DFT results

tetragonal Y2LaCu intermetallic (No. 99) / PET-OMat-S (machine-learned potential) / K0 41 GPa
monoclinic titanium ruthenium molybdenum carbide (Ti2RuMoC4) (No. 10) / DFT-r2SCAN / formation energy -0.4 eV per atom
rutile SnO2 (No. 136), +1.5% equibiaxial strain in (100), other strain components zero / WC / strain energy per atom 7.603 meV atom⁻¹ / average in-plane stress (σxx + σyy)/2 (tensile > 0) 6.502 GPa
tetragonal Mg6CdZn intermetallic (No. 139) / DFT-r2SCAN / volumetric mass density 3.199 g/cm3 / mean distance to the closest neighbouring atom 2.997 Å / lattice constant a 4.515 Å / length of lattice vector c 16.48 Å / average distance from the Cd site to its 8 nearest neighbors 2.937 Å
monoclinic lutetium scandium tin oxide (Lu2ScSn3O6) (No. 12) / DFT-r2SCAN / mean nearest-neighbour (NN) distance of scandium for a coordination number of 6 2.134 Å / mean nearest-neighbour (NN) distance of lutetium for a coordination number of 6 2.221 Å
monoclinic Sr2BiSbO6 (No. 12) / r2SCAN+D4 / static dielectric constant 27
WAg (P4/nmm) / DFT-PBEsol / ρ(300 K) 17 μΩ-cm
Mg2ZnSn3O6 (Fmm2) / DFT-r2SCAN / highest zone-center phonon frequency of the computed cell 621.9 cm-1 / ΔH_mix relative to MgSnO2 (I4mm) and ZnSnO2 (I4mm) 6.899 meV atom⁻¹
SrO2 (Immm), +1% uniaxial strain along [100] / DFT-HSE06 / lattice constant a 4.251 Å / lattice parameter b 4.426 Å / length of lattice vector c 4.899 Å / volumetric mass density 4.311 g/cm3 / mean distance to the closest neighbouring atom 1.841 Å / minimum first-shell distance around O 1.481 Å [measured: unstrained SrO2 (I4/mmm): density = 4.78 g/cm³]
orthorhombic Mg2Zn2STe3 (No. 25) / SCAN / electron band mass 0.18 m₀
YAl2 (P6/mmm), -2% biaxial strain in the (0001) plane / DFT (LDA) / near-Fermi-level density of states (DOS, window half-width ≈ 0.2 eV) 0.402 states/eV per atom / mean Fermi speed 5.915 10⁵ m/s / average in-plane stress (σxx + σyy)/2 (tensile > 0) -3.639 GPa
tetragonal Ta2W2Mo intermetallic (No. 107) / DFT-PBEsol / calculated E_gap 0.0 eV